Simulation summary

At the PET-MAD (a learned potential) level, the 2-fold supercell of a Σ3(112) molybdenum boundary with C inserted in cavity 2 and C substituted for Mo at the roomy site shows an E_seg per defect of -0.305 eV and a GB expansion eGB of 0.566 Å. According to PET-MAD (a learned potential), a Ru (112̄1) grain boundary with O at interstitial site 1 and S at interstitial site 2 has an E_seg per defect of 0.0776 eV, a GB energy of 0.799 J/m² and a GB expansion eGB of 0.995 Å.